Calculated properties

Q: What does r2SCAN+rVV10 give for the reaction CCTBA → CO* + C11H10Co2O5* (dissociative adsorption) on uncovered W(110) surface (1.13 nm² supercell) (remark: a bond of the adsorbed molecule has already changed)?
A: The zero-point vibrational energy (ZPVE) correction to the adsorption energy of the reactant before it reacts is -0.06 eV.